Simulation summary

monoclinic Sn2Cr3Mn3O16 [Cm] by r2SCAN+U -> electron density of states mass 7.3 m_e, effective density of conduction states at 300 K 4.9e+20 per cm³, distance to the next conduction band of its spin 0.00 eV, distance to the conduction bottom of the other spin 1.55 eV, hole mass 3.0 m_e, hole density of states mass 1.9 m_e